First-principles data

The neutral point defect V(Rh) (site 3 of 3) in Ni2Rh5 [I4/mmm] (35-atom cell, Ni-rich) was studied in optPBE-vdW (remark: doubtful: it includes the strain energy of another functional's geometry), where its formation energy equals 1.33 eV.
Within HSE06, a slab model of the (101) surface of Zr4Mg5 (about 8 Å thick ({103} on the underlying tetragonal axes)) is found to have a calculated band gap of 0.00 eV.
The point defect P(Se) (site 1 of 2) in ordered PbS0.625Se0.375 [P2/m] (1 in 6) was studied in r²SCAN+rVV10 (remark: doubtful: it includes the strain energy of another functional's geometry), where its substitution energy equals 1.90 eV.
S substituting for As (next to 3 Sb) in BiSbAs2 [R3m] (1 in 14) was studied in SCAN+rVV10, where its density of states within about 0.4 eV of the Fermi level equals 0.273 states/eV per atom.
The (100) face of Tl2MgSiTe4 [I-42m] (4.2 Å film) was studied in r2SCAN, where its surface energy equals 0.22 J/m².
In4AgCuAu [P1] was studied in LDA (remark: doubtful: it includes the strain energy of another functional's geometry), where its energy of mixing from AuAg2In4 and AuCu2In4 in the C2/m structure equals 12.75 meV/atom.
Within PBEsol, NiCu3Co4P4 [I-42m] is found to have a density of states within about 0.4 eV of the Fermi level of 0.534 states/eV per atom and an energy of mixing from CoNiP and CoCuP in the P4/nmm structure of 1.929 meV/atom.
The neutral point defect V(C) (site 1 of 2) in GeSiC [Cm] (36-atom cell) was studied in GFN1-xTB (tight binding), where its density of states within about 0.4 eV of the Fermi level equals 0.134 states/eV per atom.